PET-OMat-S (machine-learned potential) predicts that α-WP2 ((100) biaxial strain, ε_∥ = +3%, ε_⊥ = 0) has an energy relative to the unstrained structure of 31.86 meV/atom and an average of the two in-plane principal stresses (tension taken as positive) of 10.71 GPa.
r2SCAN+D3(BJ) predicts that CsRb2MgBr5 (Immm) (+1.5% biaxial strain in the (100) plane) has an energy relative to the unstrained structure of 1.986 meV/atom and an average of the two in-plane principal stresses (tension taken as positive) of 0.561 GPa.
PET-OMAD-S (machine-learned potential) predicts that Zn4SSe2Te (I-42m) (-3% uniaxial strain along [001], other dimensions held) has an energy relative to the unstrained structure of 5.398 meV/atom and a σ (uniaxial, tension positive) of -2.563 GPa.
DFT-r2SCAN gives NbVO5 (Pmn2_1, #31) ((001) plane strained biaxially by +0.8%) an energy relative to the unstrained structure of 0.862 meV/atom and an average of the two in-plane principal stresses (tension taken as positive) of 1.295 GPa.